| Compound | Symmetry | System | Method | Remark | Electron affinity (EA) [eV] | lab value |
|---|---|---|---|---|---|---|
| SrIn2I4 | C2/m, monoclinic | (100) slab, 18.2 Å film | r²SCAN+SOC | - | 3.1 | - |
| Tl2O2ClBr | Pmm2 | sheet, 1 layer | rVV10 | doubtful | 6.8 | - |
| Hf2S3Se | P21/m, monoclinic | 2D slab, 3 layers | r²SCAN+rVV10 | - | 5.1 | - |
| Hg3STe2 | Imm2, orthorhombic | (010) slab, 13.4 Å film | HSEsol | - | 4.6 | - |
| AlSCl | P3m1, trigonal | 2D slab, 3 layers | rev-vdW-DF2 | doubtful | 7.2 | - |
| Ge2O3 | - | S_O center in a sheet, 1 in 18 | r²SCAN | doubtful | 2.4 | - |
| BeZn3Se4 | I-42m, tetragonal | (100) slab, 13.8 Å film | TASK | - | 4.2 | - |
| CaV2O6 | C2/c | (001) surface, 8.3 Å film | MS-PBEl | - | 3.8 | - |
| IrBiS | Pca21 | (100) surface, 9.2 Å film | r²SCAN | - | 4.6 | - |
| PbBiO2Cl | Cmcm, orthorhombic | (110) slab, 20.4 Å film | HSE06 | - | 2.7 | - |
| tin monosulfide | Cmc21, orthorhombic | 2D slab, 5 layers | rVV10 | - | 3.7 | SnS (Pnma): electron affinity 3.65 eV (single crystal, 300 K, XPS and IPES) |
| CdZnTe2 | Pmc21, orthorhombic | (110) slab, 3.8 Å film | HSE06 | - | 3.1 | - |
| Pb4GeTe5 | I4, tetragonal | (110) slab, 7.1 Å film | rev-vdW-DF2 | - | 3.5 | - |
| Na3Sr3Sb2Bi | P-62m, hexagonal | (10-10) slab, 7.1 Å film | MS1 | - | 2.5 | - |
| Sr4SbBr5 | C2/m, monoclinic | (010) slab, 6.9 Å film | r²SCAN | - | 2.6 | - |
| Pt2SSe3 | - | sheet | r²SCAN+rVV10 | doubtful | 4.6 | - |